DFT results

SiO2/Si(001), added C atom (bonded to 3 H at 1.08 to 1.09 Å and 1 Si at 1.86 Å; 0.7 Å into the amorphous SiO2 from the interface) at a Si dangling bond (backed by three Si, a model of the Pb1 centre) with added CH3 (charge 0; 0.5 Å into the amorphous SiO2 from the interface) in a stack
functional: HSE06 hybrid DFT
remark: one small model of the interface
IAO atomic charge of carbon in the electronic ground state: -0.77 e